With MS0, we obtain for PtNbSe4 (P2/m, No. 10) (with the lattice vectors of ZrNbSe4) a density of electronic states g(E) within roughly 0.2 eV on either side of the Fermi level of 0.535 states/eV per atom.
Calculations on Sc2Zn4AlGa3 (C222) with r²SCAN+SOC yield a density of electronic states g(E) within roughly 0.2 eV on either side of the Fermi level of 0.232 states/eV per atom.
With LDA, we obtain for LiNaNb2Se6 (Pmm2) a density of electronic states g(E) within roughly 0.2 eV on either side of the Fermi level of 0.173 states/eV per atom.
Calculations on Ta2Nb (I4/mmm, No. 139) with LDA (VWN) yield a density of electronic states g(E) within roughly 0.2 eV on either side of the Fermi level of 1.397 states/eV per atom and an average electron speed at the Fermi level of 4.861 10⁵ m/s.
Calculations on LaAuGa2 (R-3m, No. 166) (biaxially strained by +3% in the (0001) plane) with r2SCAN yield a density of electronic states g(E) within roughly 0.2 eV on either side of the Fermi level of 0.406 states/eV per atom, an average electron speed at the Fermi level of 6.061 10⁵ m/s, an elastic strain energy of 20.13 meV atom⁻¹ and a direction-averaged in-plane stress σip (positive for tension) of 4.693 GPa.
With r²SCAN+D3(BJ)+SOC, we obtain for Hf2TiSe3Te3 (P3m1, No. 156) a density of electronic states g(E) within roughly 0.2 eV on either side of the Fermi level of 0.234 states/eV per atom.
Calculations on Na2HgTe2 (P21/m) with r2SCAN yield a density of electronic states g(E) within roughly 0.2 eV on either side of the Fermi level of 0.300 states/eV per atom.
With r2SCAN, we obtain for ZrPd2Cd (Fm-3m, No. 225) a density of electronic states g(E) within roughly 0.2 eV on either side of the Fermi level of 0.604 states/eV per atom, an average electron speed at the Fermi level of 5.447 10⁵ m/s, a Voigt–Reuss–Hill shear modulus of 36.04 GPa, an aggregate Young's modulus Y (VRH) of 99.95 GPa, a second-order elastic constant C11 of 168.4 GPa and a second-order elastic constant C12 of 136.4 GPa.
Calculations on Nb3Zn (Pm-3m, No. 221) with SG4 yield a density of electronic states g(E) within roughly 0.2 eV on either side of the Fermi level of 1.248 states/eV per atom, a direction-averaged Drude plasma frequency of 6.542 eV and a ρ0λ averaged over transport directions of 5.860 10⁻¹⁶ Ω m².
Calculations on TiAs (P-6m2) with LAK yield a density of electronic states g(E) within roughly 0.2 eV on either side of the Fermi level of 0.294 states/eV per atom, an average electron speed at the Fermi level of 3.474 10⁵ m/s, a spin polarisation in the vicinity of the Fermi level of 17.05 % and a maximum local spin moment of 0.675 Bohr magnetons.
Calculations on ZnPd2Cu (Fm-3m) (-0.8% biaxial strain in the (110) plane) with HSE06 yield a density of electronic states g(E) within roughly 0.2 eV on either side of the Fermi level of 0.121 states/eV per atom, an elastic strain energy of 1.477 meV atom⁻¹ and a direction-averaged in-plane stress σip (positive for tension) of -2.234 GPa.
With r²SCAN+D3(BJ), we obtain for NbTi3C2N2 (I4/mmm, No. 139) (with the lattice vectors of HfTi3C2N2) a density of electronic states g(E) within roughly 0.2 eV on either side of the Fermi level of 0.348 states/eV per atom.
Calculations on TaCo3 (Pmmn) with rMS-RPBEl yield a density of electronic states g(E) within roughly 0.2 eV on either side of the Fermi level of 0.787 states/eV per atom, a spin polarisation in the vicinity of the Fermi level of -36.52 % and a maximum local spin moment of 1.348 Bohr magnetons.
With LDA, we obtain for ZrNbMo (I4mm) a density of electronic states g(E) within roughly 0.2 eV on either side of the Fermi level of 1.211 states/eV per atom and an average electron speed at the Fermi level of 3.239 10⁵ m/s.
With HSE03, we obtain for InAg (P63/mmc, No. 194) a density of electronic states g(E) within roughly 0.2 eV on either side of the Fermi level of 0.419 states/eV per atom and an average electron speed at the Fermi level of 10.97 10⁵ m/s.
Calculations on LaYCuZn (F-43m, No. 216) with AM05 yield a density of electronic states g(E) within roughly 0.2 eV on either side of the Fermi level of 0.995 states/eV per atom and an average electron speed at the Fermi level of 3.202 10⁵ m/s.
With LDA, we obtain for AgCu5 (P4/mmm, No. 123) a density of electronic states g(E) within roughly 0.2 eV on either side of the Fermi level of 0.302 states/eV per atom.
With HSE06, we obtain for TaCo2Al (P4/mmm) a density of electronic states g(E) within roughly 0.2 eV on either side of the Fermi level of 0.433 states/eV per atom and an average electron speed at the Fermi level of 6.706 10⁵ m/s.
Calculations on ZrPtNiGa (P-6m2) with r2SCAN yield a density of electronic states g(E) within roughly 0.2 eV on either side of the Fermi level of 0.545 states/eV per atom.
Calculations on ScAu4 (I4/m, No. 87) (under uniaxial strain of +2.4% in the [110] direction, other dimensions fixed) with PBEsol yield a density of electronic states g(E) within roughly 0.2 eV on either side of the Fermi level of 0.281 states/eV per atom, an elastic strain energy of 6.250 meV atom⁻¹ and a uniaxial stress (+ tensile, − compressive) of 4.675 GPa.
Calculations on NiCuIn (Amm2, No. 38) with PBEsol yield a density of electronic states g(E) within roughly 0.2 eV on either side of the Fermi level of 0.436 states/eV per atom, a Voigt–Reuss–Hill shear modulus of 49.73 GPa, an aggregate Young's modulus Y (VRH) of 130.7 GPa, a Poisson's ratio (Voigt–Reuss–Hill average) of 0.314, a longitudinal sound speed in the polycrystalline material of 4.696 km/s and a S-wave velocity of the polycrystalline material of 2.444 km/s.
With r2SCAN, we obtain for Zr3NbZn2 (P4/mmm) a density of electronic states g(E) within roughly 0.2 eV on either side of the Fermi level of 0.876 states/eV per atom, a direction-averaged Drude plasma frequency of 4.378 eV, an in-plane Drude plasma frequency of 4.988 eV, a ħω_p,c of 2.783 eV, a ρ0λ averaged over transport directions of 10.66 10⁻¹⁶ Ω m² and a product of resistivity and electron mean free path in the ab plane of 8.318 10⁻¹⁶ Ω m².
Calculations on MnRuP4 (P2/m, No. 10) with r²SCAN+rVV10 yield a density of electronic states g(E) within roughly 0.2 eV on either side of the Fermi level of 0.269 states/eV per atom, a spin polarisation in the vicinity of the Fermi level of -98.09 % and a maximum local spin moment of 1.219 Bohr magnetons.
With rSCAN, we obtain for CaCdAg4 (F-43m) a density of electronic states g(E) within roughly 0.2 eV on either side of the Fermi level of 0.467 states/eV per atom.
Calculations on BaPtZn (P63/mmc, No. 194) (uniaxial strain ∥ [11-20]: +2%) with vdW-DF-cx yield a density of electronic states g(E) within roughly 0.2 eV on either side of the Fermi level of 0.438 states/eV per atom.
With LAK, we obtain for HfZrGeP (R3m, No. 160) a density of electronic states g(E) within roughly 0.2 eV on either side of the Fermi level of 0.641 states/eV per atom and an average electron speed at the Fermi level of 3.089 10⁵ m/s.
With r2SCAN, we obtain for LaN (P63/mmc, No. 194) (with the lattice vectors of YN) a density of electronic states g(E) within roughly 0.2 eV on either side of the Fermi level of 0.205 states/eV per atom and an average electron speed at the Fermi level of 3.600 10⁵ m/s.
Calculations on SrZn2Ag3 (P6/mmm, No. 191) with optB88-vdW yield a density of electronic states g(E) within roughly 0.2 eV on either side of the Fermi level of 0.294 states/eV per atom.
Calculations on In2CoNiSb2 (R3m, No. 160) (biaxially strained by -1% in the (10-10) plane) with PBEsol yield a density of electronic states g(E) within roughly 0.2 eV on either side of the Fermi level of 0.349 states/eV per atom, an elastic strain energy of 1.899 meV atom⁻¹ and a direction-averaged in-plane stress σip (positive for tension) of -1.612 GPa.
With PBEsol, we obtain for Au2ZnSiO4 (I-4, No. 82) (with the lattice vectors of Ag2ZnSiO4) a density of electronic states g(E) within roughly 0.2 eV on either side of the Fermi level of 0.439 states/eV per atom.
Calculations on BeHgPb2As4 (I-42m) with MGGAC yield a density of electronic states g(E) within roughly 0.2 eV on either side of the Fermi level of 0.048 states/eV per atom.
With WC, we obtain for ZnY3N (Pmmm, No. 47) a density of electronic states g(E) within roughly 0.2 eV on either side of the Fermi level of 0.739 states/eV per atom.